{"compound": "hydroxyl-terminated monoclinic HfO2(-111) with 2.3 terminal and 2.3 bridged OH per nm²", "system": "band of the antisymmetric C-H stretch of CH3 bonded to C (3 modes per cell) at the reacting site after the step O-H* + GaEt3 → O-GaEt2* + C2H6, 1.3 nm² surface cell", "method": "rev-vdW-DF2", "remark": "the product may have lower forms", "avg. bond length (stretching bonds) [angstrom]": 1.103}